DFT results

Calculations on the (100) surface of ZrTa2C3 (space group P21/m) (11.1 Å film) with DFT (PBEsol) yield an average distance from each atom to its closest neighbor of 2.154 Å, a film thickness measured between the outermost atomic centers of 9.840 Å and a shortest nearest-neighbor distance of 2.065 Å. Calculations on the (100) surface of Ta2O5 (tantala) (space group Cmmm) (film thickness 5.8 Å) with DFT (PBE) yield a surface formation energy of 0.6 J/m2. Calculations on a (11-20)-oriented K2PtC2 surface (space group P-3m1) (film thickness 10.2 Å) with DFT (LDA) yield an EA of 1.6 eV. With optB86b-vdW, we obtain for the (001) surface of diamond cubic Si (space group Fd-3m) (5.5 Å film, hydrogen-capped) an EA of 3.5 eV. With DFT (PBEsol), we obtain for a neutral vacant Ta site (3-fold site) in Ta2NbCN2 (space group P1) (cell size N_atoms = 36) an electronic DOS in a window of about ±0.4 eV centered on the Fermi energy of 0.287 states/eV per atom. With DFT (PBEsol), we obtain for a (10-10) film of TaNbC2 (about 8 Å thick) a length of lattice vector a of 3.110 Å, a unit-cell parameter b of 5.523 Å, an average distance from each atom to its closest neighbor of 2.184 Å and a vertical distance between the top and bottom atoms of 6.623 Å. With DFT (r2SCAN), we obtain for a neutral vacant Rb site in Rb2KTaO8 (space group I-42m) (relative to the pure elements, supercell of 24 atoms) (remark: doubtful: it includes the strain energy of another functional's geometry) an E_f of 4.6 eV. Calculations on inverse perovskite lithium barium fluoride with PW91 yield an electron effective mass m* of 0.59 mₑ.